{"compound": "vapor-phase SiHCl insertion into a bond of SiH(CH3)3 producing CH3Si(CH3)2SiH2Cl", "method": "r2SCAN-D4//ωB97X-D3(BJ)", "enthalpy change of the reaction at 298 K [kJ/mol]": -204.7}
{"compound": "amorphous InGaZnO_x (In/Ga/Zn molar ratio 2/1/1)", "system": "O atom (bonded to 2 In and 1 Ga at 1.89 to 2.19 Å), quenched, defect-free, sample ID 4", "method": "LAK on r2SCAN geometries", "remark": "such values missed their lab check; a learned potential made the glass; the sign means little, as η is near 1", "NQCC C_Q for ¹⁷O [MHz]": 4.66}
{"compound": "interstitial Pb atom in fluorinated silicate glass (SiOF) containing 7% F", "system": "in the +2 charge state, mean over the most stable site of each cell", "method": "r²SCAN", "remark": "this method missed its lab check; the glass is a bond-switching model", "d_min(Pb–X), X = any neighbouring atom [angstrom]": 2.48}
{"compound": "InP", "space_group": "F-43m", "system": "Ge substituting for P at an intrinsic stacking fault (ISF) on (111), q = -1", "method": "PBEsol on rescaled r2SCAN geometries (VASP)", "remark": "not checked against measurements; uncertain by about 0.005 eV from the potential step across the fault", "dopant segregation energy at the site closest to the fault plane, taken from the side of the polar fault with the lower dopant energy, negative values meaning segregation is favored [eV]": 0.029, "dopant segregation energy at the most favorable site near the fault, taken from the side of the polar fault with the lower dopant energy, negative values meaning segregation is favored [eV]": 0.009}
{"compound": "an isolated pair of neutral Be and Tc atoms", "system": "lowest electronic state found, the interaction energy over the bare nuclei's repulsion", "method": "scalar-relativistic r2SCAN", "remark": "not checked against measurements; r2SCAN's free Tc atom has a configuration that isn't the lowest in CCSD(T)", "screening function at an interatomic distance of 1.3 Å": 0.00337, "screening function at an interatomic distance of 1.4 Å": 0.00198, "screening function at an interatomic distance of 1.5 Å": 0.000916, "screening function at an interatomic distance of 1.6 Å": 0.000116, "screening function at an interatomic distance of 1.8 Å": -0.000832, "screening function at an interatomic distance of 2 Å": -0.00115}
{"compound": "gaseous AsH2Cl", "system": "name: chloroarsine", "method": "ωB97X-D3(BJ)", "harmonic wavenumber of normal mode 1 of 6 in order of increasing frequency [1/cm]": 423, "harmonic wavenumber of normal mode 2 of 6 in order of increasing frequency [1/cm]": 768, "harmonic wavenumber of normal mode 3 of 6 in order of increasing frequency [1/cm]": 788, "harmonic wavenumber of normal mode 4 of 6 in order of increasing frequency [1/cm]": 1022, "harmonic wavenumber of normal mode 5 of 6 in order of increasing frequency [1/cm]": 2248, "harmonic wavenumber of normal mode 6 of 6 in order of increasing frequency [1/cm]": 2257}
{"compound": "non-crystalline SiO2 with 4.1 surface OH groups per square nanometer", "system": "reaction [C6H4N3]* + Ru(EtCp)2 → EtCp* + [C6H4N3]Ru(EtCp) (Ru(EtCp)2 = bis(ethylcyclopentadienyl)ruthenium) at a full inhibitor layer of benzotriazole (bound by benzotriazole + OH* → C6H4N3* + H2O; 2.1 per nm²), 1.45 nm² supercell", "method": "r2SCAN+rVV10", "remark": "not checked against measurements; a higher saddle may lie on the way; from a constrained structure, not a true saddle; one patch of a glass that a learned potential made; the slab has a lower form", "apparent activation energy relative to the separated reactants [eV]": 3.40, "E_TS − E_IS, with the adsorbed state as initial state (IS) [eV]": 4.44}
{"compound": "clean GaN(10-10), strained by +3.0% in its plane", "system": "neutral Al atom on Ga's site, 1.40 nm² cell", "method": "r2SCAN+rVV10", "average bond length between Al in the outermost atomic layer and its host neighbors [angstrom]": 1.84, "⟨d(Al–host)⟩ for Al in atomic layer 2 [angstrom]": 1.91, "average bond length between Al in the third atomic layer and its host neighbors [angstrom]": 1.93, "mean length of the Al atom's bonds to the host (in the fourth atomic layer) [Å]": 1.92, "mean bond length ⟨d(Al–host)⟩ for Al at a site in the 6th atomic layer [angstrom]": 1.92}
{"compound": "SiHOC(CH3)(CHC(CH3)(O))* → SiH* + acac* on Co(0001)", "system": "acac: acetylacetonate", "method": "harmonic transition-state theory on r2SCAN+rVV10//rev-vdW-DF2", "remark": "the same calculation in rev-vdW-DF2 missed its lab check on barriers", "base-10 logarithm of the forward reaction rate constant in s⁻¹ at 200 °C": 2.8, "base-10 logarithm of the forward reaction rate constant in s⁻¹ at 300 °C": 4.5, "base-10 logarithm of the forward reaction rate constant in s⁻¹ at 400 °C": 5.7, "base-10 logarithm of the per-site reverse rate constant in s⁻¹ at 300 °C and unit coverages": 6.9}
{"compound": "non-crystalline TiO2", "system": "reaction Ti-O + H2O → Ti-OH + H-O of one molecule with one Ti-O bond, for one representative 1.77 Å Ti–O bond, attacked Ti coordinated by 6 O, leaving O by 2 Ti, Ti–O–Ti angle 155°", "method": "transition-state theory on r2SCAN+rVV10", "remark": "not checked against measurements; a learned potential made the glass; other bonds change too; may be several orders of magnitude too high; the search is unsure in glasses with a metal; rough, as the saddle's unstable mode wasn't resolved; the attacked bond doesn't fully break; no tunnelling or back reaction", "log₁₀ of the pseudo-first-order rate constant per bond in s⁻¹, in equilibrium with gas at 1 bar and 25 °C": -13.2}
{"compound": "initially clean bixbyite Y2O3(111) with 4.6 O atoms per nm² each replaced by 2 Cl", "system": "reaction O(surface) + Cl2(g) → 2 Cl(surface) + 1/2 O2(g), 1.94 nm² surface cell", "method": "HSE06//r2SCAN+rVV10", "remark": "not checked against measurements; a rebuilt layer, which a real surface needn't reach", "mean ΔE_rxn from zero up to this coverage [eV]": -1.71}
{"compound": "the reaction CH3CH(CH3)O* + N2H4* → CH3CH(CH3)OH* + NH2NH* on N/Ti-terminated TiN(100)", "method": "harmonic transition-state theory on optB88-vdW//rev-vdW-DF2", "remark": "the same calculation in rev-vdW-DF2 missed its lab check on barriers", "base-10 logarithm of the per-site reverse rate constant in s⁻¹ at 300 °C and unit coverages": 13.1}